First-principles data

Within HSEsol, InGaAlAs3 in Imm2 is found to have a calculated bandgap energy of 1.24 eV.

Within GGA-PBE, the (11-20) surface of FePd in R-3m (4.0 Å film) (remark: doubtful: it includes the strain energy of another functional's geometry) is found to have a surface energy of 1.82 J m⁻².

Within LDA (VWN), a (001)-cut slab of Cu3Al2 (approximately 8 Å thick, {210} in cubic notation) is found to have a density of states within about 0.2 eV of the Fermi energy of 0.344 states/eV per atom.

Within r2SCAN meta-GGA, the (110) surface of Heusler ScCu2In in Fm-3m (4.5 Å film) is found to have an electron work function of 4.11 eV.

An ultrathin sheet of MnOF in Pnma, orthorhombic (1 ML) was studied in rev-vdW-DF2, where its formation energy per atom equals -2.01 eV per atom.

Within DFT-LDA, Bi_{Si} (site 3 of 3) in ordered PtSi0.75Ge0.25 in Pm, monoclinic (-3% biaxial strain in the (001) plane (indexed on the ordered cell), 16.7% Bi doping) is found to have a density of states within about 0.4 eV of the Fermi energy of 0.379 states/eV per atom.

Within GGA-PBEsol, the (010) surface of LiBO2 in P21/c (6.6 Å film) is found to have an electron affinity χ of 1.10 eV.

An ultrathin sheet of NaBiCl4 in C2/m, monoclinic (1 ML) was studied in DFT-LDA, where its valence band maximum below the vacuum level equals 7.75 eV.

MoPI in P6_3mc, hexagonal was studied in r2SCAN meta-GGA, where its density of states within about 0.4 eV of the Fermi energy equals 0.267 states/eV per atom.

LaTaO4 in P2/c, monoclinic was studied in DFT-LDA, where its theoretical density equals 8.032 g/cm³, its average nearest-neighbor distance equals 1.995 Å, its a-axis length equals 5.269 Å, its unit cell dimension b equals 5.605 Å, its c equals 5.416 Å and its ∠(a, c) of the conventional cell equals 97.07 °.

rock salt NaBr(0 0 1) in Fm-3m, cubic (film 15.1 angstroms in thickness) was studied in GGA-PBEsol (remark: doubtful: it includes the strain energy of another functional's geometry), where its surface energy equals 0.15 J m⁻². In experiments on it, the surface energy is 0.178 J/m² ((001) face, extrapolated to 0 K, cleavage or contact angle).

Sr2HfNbO6 in P4/mmm, tetragonal was studied in MACE-MPA-0 (machine-learned potential), where its cell volume per atom equals 13.9 A^3/atom.

Within r²SCAN+rVV10, TiTaRu2 in Fm-3m, cubic (remark: doubtful: it includes the strain energy of another functional's geometry) is found to have a formation energy per atom of -0.61 eV per atom.

SeS(0 0 1) in P4/mmm, tetragonal (film 8.2 angstroms in thickness) was studied in DFT-LDA, where its average nearest-neighbor distance equals 2.630 Å, its film thickness (nucleus to nucleus) equals 5.525 Å and its min. internuclear distance equals 2.629 Å.

Within GGA-PBEsol, the (11-20) surface of Cd2PI in P3m1 (10.9 Å film) is found to have an average nearest-neighbor distance of 2.567 Å, a film thickness (nucleus to nucleus) of 9.267 Å and a min. internuclear distance of 2.421 Å.

Within GGA-PBE, SrCdSi3(1 0 0) in I4mm, tetragonal (film 4.6 angstroms in thickness) is found to have an electron work function of 3.92 eV.

Within RPBE, Bi_{S} (next to 6 Pb) in Pb2SnS2Te in P3m1, trigonal (1 in every 8 substituted) (remark: doubtful: it includes the strain energy of another functional's geometry) is found to have a substitution energy E_sub of 1.92 eV.

ordered Zr0.5Ti0.5Si in P2_1/m, monoclinic ((100) biaxial strain ε∥ = +1%, ordered-cell indexing) was studied in GGA-PBE, where its density of states within about 0.4 eV of the Fermi energy equals 0.401 states/eV per atom.

Within GGA-PBEsol, the (111) surface of L12 Fe3Pt in Pm-3m (4.2 Å film) is found to have a density of states within about 0.2 eV of the Fermi energy of 1.270 states/eV per atom, a spin polarisation in the vicinity of the Fermi level of -63.48 % and a largest atomic spin magnetic moment of 2.774 Bohr magnetons.

ordered Cd0.5Zn0.5Se0.5Te0.5(11-20) in R3m, rhombohedral (film 8.6 angstroms in thickness) was studied in HSE06@PBE, where its electron affinity χ equals 3.74 eV.

Within r2SCAN meta-GGA, chalcopyrite AgInTe2(1 1 0) (film 9.1 angstroms in thickness) is found to have a valence band maximum below the vacuum level of 5.40 eV.

cuprite Cu2O was studied in MACE-MPA-0 (machine-learned potential), where its speed of sound (longitudinal, polycrystalline) equals 4.589 km s⁻¹, its vt (polycrystal) equals 1.197 km s⁻¹ and its Debye temperature from elastic constants equals 172.2 K. In experiments on it, the longitudinal speed of sound is 4.5 km/s (single crystal) and the Debye temperature is 187.8 K (cubic, single crystal, 293 K, from elastic constants, from Hill average of single-crystal elastic constants, ultrasonic pulse).

CuO(1 0 1) in P4_2/mmc, tetragonal (film 5.0 angstroms in thickness) was studied in GGA-PBEsol, where its electron work function equals 5.65 eV. Experimentally, CuO (C2/c) has a work function of 5.34 eV (photoelectric threshold of semiconductor, surface possibly not fully clean).

La2CdSi in Amm2, orthorhombic was studied in MACE-MPA-0 (machine-learned potential), where its lowest zone-center optical phonon frequency (negative if imaginary) equals 55.20 cm⁻¹.